Computed values

PBEsol+D3(BJ) gives a neutral Te vacancy (site 2 of 3) in HgZn4Te5 [I-4m2] (30-atom cell) a calculated maximum gap around the Fermi energy of 0.961 eV and a calculated energy separation between the highest filled and lowest empty states of 0.961 eV.